DFT results

## Ge4Ir3La2Rh (P-4m2, #115), P = 20 GPa
GGA-PBEsol results
remark: doubtful
refractive index at 589 nm: 2.990

## CuNbS3 (R-3, #148)
r2SCAN meta-GGA results
remark: doubtful: two programs disagree under PBEsol
refractive index at 589 nm: 2.819

## IrTi (Pmma, #51)
r2SCAN meta-GGA results
remark: doubtful: two programs disagree under PBEsol
refractive index at 589 nm: 4.338
extinction coefficient at 589 nm: 3.417
extinction coefficient at 193 nm: 2.719

## Mn4NiTa5 (P4/mmm, #123), P = 16 GPa
r2SCAN meta-GGA results
remark: doubtful: two programs disagree under PBEsol
refractive index at 589 nm: 4.661
extinction coefficient at 589 nm: 3.037
extinction coefficient at 193 nm: 3.238